[r2SCAN, against HSE06's band edges] AgInSiSe4 (space group I-4), Ga on the Si site: acceptor ionization energy = 0.46 eV, ionization energy of the deepest defect level, measured from the nearer band edge = 0.46 eV, peak emission energy Eem of the defect = 1.58 eV, classical capture barrier = 2.62 eV
[DFT (r2SCAN)] Sr2Th3Si3C (11-22) (space group P6_3/mcm): surface energy per unit area = 0.99 J m-2